r2SCAN predicts that α-MoNa$_2$O$_4$ has a net magnetic moment μ of 0.00 Bohr magnetons per atom.